compound & system & method & remark & result \\
\hline
Ga2O3 in the amorphous phase & O atom (bonded to 3 Ga; 3.40 Å from the defect) at an O vacancy holding one H (charge -1; as H on metal; the missing O was bonded to 3 Ga; nearest metals Ga at 1.9 Å, Ga at 1.9 Å, Ga at 2.0 Å, Ga at 2.6 Å and Ga at 3.2 Å) & LAK on r2SCAN geometries & such values missed their lab check; a learned potential made the glass; metals trap two of the electrons & C_Q(¹⁷O) 4.73 MHz \\
amorphous oxide of In and Zn in the atomic ratio 1:2 & O atom (neighbours Zn at 1.96 Å (which has 4 O), In at 2.06 Å (5 O), Zn at 2.20 Å (4 O), In at 2.38 Å (6 O); 2.43 Å from the defect) at interstitial H (charge -1; as H on metal; nearest metals Zn at 1.7 Å, Zn at 2.0 Å, In at 2.0 Å, In at 2.8 Å and Zn at 3.3 Å) & HSE06 on r2SCAN geometries & such values missed their lab check; a learned potential made the glass; it may ionize in a larger cell; usually not the lowest form at this charge & C_Q(¹⁷O) -4.02 MHz; asymmetry parameter of the nuclear quadrupole interaction 0.31 \\
amorphous oxide of Ga and Zn in the atomic ratio 1:5 & O atom (bonded to 1 Ga and 3 Zn; 2.87 Å from the defect) at interstitial H (charge -1; as H on metal; nearest metals Zn at 1.7 Å, Zn at 1.8 Å, Zn at 2.8 Å, Zn at 3.3 Å and Zn at 3.4 Å) & HSE06 on r2SCAN geometries & such values missed their lab check; a learned potential made the glass; usually not the lowest form at this charge & C_Q(¹⁷O) 4.17 MHz \\
amorphous In-Ga-Zn-O (In:Ga:Zn = 10:1:1) & O atom (bonded to 2 In, 1 Ga and 1 Zn; 2.52 Å from the defect) at an O vacancy holding two H (charge 0; as two H on metals; the missing O was bonded to 2 In and 1 Ga; nearest metals In at 1.8 Å, In at 2.1 Å, Ga at 2.9 Å, In at 3.2 Å and In at 3.5 Å) & r2SCAN & such values missed their lab check; a learned potential made the glass & C_Q(¹⁷O) 2.99 MHz; asymmetry parameter of the nuclear quadrupole interaction 0.62 \\
amorphous In-Ga-Zn-O (In:Ga:Zn = 2:3:1) & O atom (bonded to 3 Ga at 1.81 to 1.90 Å), undefected host, quenched structure no. 6 & HSE06 on r2SCAN geometries & such values missed their lab check; a learned potential made the glass & C_Q(¹⁷O) 6.26 MHz \\
amorphous Ga-Zn oxide (Ga:Zn = 2:1) & O atom (bonded to 1 Ga and 2 Zn; 3.05 Å from the defect) at an O vacancy (charge 0; the missing O was bonded to 2 Ga and 1 Zn; nearest metals Ga at 1.5 Å, Ga at 1.6 Å, Zn at 3.3 Å, Ga at 3.3 Å and Ga at 3.5 Å) & LAK on r2SCAN geometries & such values missed their lab check; a learned potential made the glass & C_Q(¹⁷O) 3.60 MHz \\
amorphous In-Ga-Zn oxide (In:Ga:Zn = 1:3:6) & O atom (bonded to 1 Ga and 3 Zn at 1.83 to 2.40 Å), defect-free, quenched sample 5 & r2SCAN & such values missed their lab check; a learned potential made the glass & C_Q(¹⁷O) 3.22 MHz; asymmetry parameter of the nuclear quadrupole interaction 0.37 \\
amorphous In-Ga-Zn oxide (In:Ga:Zn = 3:1:2) & O atom (bonded to 3 In and 1 Zn; 3.67 Å from the defect) at an O vacancy with one H 3.3 Å away (charge -1; as H on metal; the missing O was bonded to 3 In and 1 Zn; the metals nearest to the vacant site are In at 1.7 Å, In at 2.1 Å, In at 2.5 Å, In at 2.7 Å and Zn at 3.7 Å) & HSE06 on r2SCAN geometries & such values missed their lab check; a learned potential made the glass; it may ionize in a larger cell; metals trap two of the electrons, and in HSE06 such forms are almost never as stable as charge +1 & C_Q(¹⁷O) -2.81 MHz \\
amorphous Ga-Zn oxide (Ga:Zn = 5:1) & O atom (bonded to 2 Ga and 1 Zn; 3.00 Å from the defect) at interstitial H (charge +1; as a hydroxyl; nearest metals Ga at 2.4 Å, Ga at 2.5 Å, Ga at 2.7 Å, Ga at 3.1 Å and Ga at 3.4 Å) & r2SCAN & such values missed their lab check; a learned potential made the glass; includes a lasting rearrangement of the glass & C_Q(¹⁷O) 4.59 MHz; asymmetry parameter of the nuclear quadrupole interaction 0.70 \\
amorphous In-Zn oxide (In:Zn = 1:5) & O atom (bonded to 2 In and 1 Zn; 3.92 Å from the defect) at interstitial H (charge -1; as a hydroxyl; nearest metals Zn at 2.4 Å, Zn at 2.5 Å, Zn at 2.7 Å, Zn at 2.8 Å and Zn at 2.8 Å) & HSE06 on r2SCAN geometries & such values missed their lab check; a learned potential made the glass; it may ionize in a larger cell; metals trap two of the electrons, and in HSE06 such forms are almost never as stable as charge +1 & C_Q(¹⁷O) 5.53 MHz \\
amorphous oxide of In and Zn in the atomic ratio 2:1 & O atom (bonded to 3 In and 1 Zn; 3.85 Å from the defect) at interstitial H (charge -1; as a hydroxyl; nearest metals In at 2.2 Å, In at 2.5 Å, Zn at 2.5 Å, In at 2.9 Å and Zn at 3.2 Å) & r2SCAN & such values missed their lab check; a learned potential made the glass; it may ionize in a larger cell; metals trap two of the electrons, and in HSE06 such forms are almost never as stable as charge +1 & C_Q(¹⁷O) 1.89 MHz; asymmetry parameter of the nuclear quadrupole interaction 0.49 \\
InGaZnO4 in the amorphous phase & O atom (bonded to 2 In and 2 Zn; 2.78 Å from the defect) at an O vacancy with one H 2.3 Å away (charge -1; as H on metal; the missing O was bonded to 1 In and 2 Ga; the metals nearest to the vacant site are Ga at 1.5 Å, Zn at 1.6 Å, Zn at 2.3 Å, Ga at 2.5 Å and Ga at 3.0 Å) & r2SCAN & such values missed their lab check; a learned potential made the glass; metals trap two of the electrons, and in HSE06 such forms are almost never as stable as charge +1 & C_Q(¹⁷O) 2.26 MHz; asymmetry parameter of the nuclear quadrupole interaction 0.59 \\